Computed values

| crystal | space group | case | method | remark | calculated bandgap [eV] |
|---|---|---|---|---|---|
| orthorhombic NiCo (100) surface | Pnma | slab thickness = 8.5 Å | HSE03 | - | 0.00 |
| orthorhombic Fe$_3$N$_2$ (001) surface | Pnma | slab thickness = 16.5 Å | HISS | - | 0.00 |
| tetragonal ordered Ge$_{0.375}$Sn$_{0.5}$Si$_{0.125}$ | I$\bar{4}$2m | - | rSCAN | - | 0.00 |
| HfTi2VO8 | Immm | (001) surface, 9.9 Å film | HSE06 | - | 2.11 |
| triclinic IrLi$_2$I$_3$Br$_3$ | P1 | - | LAK | doubtful: a missing or small moment may come from starting with too little spin, or none | 0.00 |
| rhombohedral Ga$_4$Cu$_2$NiSr (10$\bar{1}$0) surface | R$\bar{3}$m | slab thickness = 4.7 Å | BEEF-vdW | - | 0.00 |
| monoclinic VHfS$_2$Se$_2$ | C2/m | - | HISS | - | 0.00 |
| orthorhombic Fe$_4$EuCaSi$_4$ | Cmmm | - | HSE06 | - | 0.00 |
| rhombohedral Ni$_3$Se$_2$ (0001) surface | R32 | slab thickness = 9.5 Å | r²SCAN | - | 0.00 |
| orthorhombic NiZrGe (010) surface | Pnma | slab thickness = 3.9 Å | r²SCAN+rVV10 | - | 0.00 |
| rhombohedral ordered CdS$_{0.2}$Se$_{0.6}$Te$_{0.2}$ (11$\bar{2}$0) surface | R3m | slab thickness = 6.5 Å | HSE06 | - | 2.30 |
| orthorhombic RuFeCaSiP | Imm2 | - | r²SCAN | - | 0.00 |